Task: estimate the LDA result for MnNa₂GeS₄ (I4̄2m) (under biaxial strain of -2.4% in the (110) plane).
Answer: largest single-site spin moment (m_max) 4.522 μ_B

Q: What does PBE give for Al₂Tl₂SSe₃ (P3m1) (uniaxial strain ε = -2.4% along [11̄00])?
A: The computed band gap is 0.61 eV.